First-principles data

[r2SCAN] Sr2NiPd3 (R-3m), (11-23) surface, no spin: surface energy = 1.00 J/m²
[r2SCAN+rVV10] CuPt-ordered Ga2SbAs (R3m), (10-11) surface: surface energy = 0.79 J/m²
[r2SCAN] BaCl2F7 (01-1) (#1): surface energy = 0.24 J/m²
[r2SCAN] β-TeO3 (21-31): surface energy = 1.32 J/m²